Simulation summary

* ZnCd3SSe2Te [Amm2]: LC-ωPBE (remark: doubtful: it includes the strain energy of another functional's geometry) Cd4SSe2Te–Zn4SSe2Te mixing energy (Amm2 endmembers as reference) 48.14 meV atom⁻¹
* Zn2Cd2SSe2Te [Amm2]: SCAN (remark: doubtful: it includes the strain energy of another functional's geometry) Cd4SSe2Te–Zn4SSe2Te mixing energy (Amm2 endmembers as reference) 17.03 meV atom⁻¹